With DFT (r2SCAN), we obtain for tetragonal intermetallic Hf3Co4Pd2In3(100) surface (I4/mmm) a surface energy of 1.83 J/m2. With DFT (r2SCAN), we obtain for the (10-1) surface of AgMg2Ga2NOF12 (Cm) (remark: may be polar) a surface energy of 0.55 J/m2.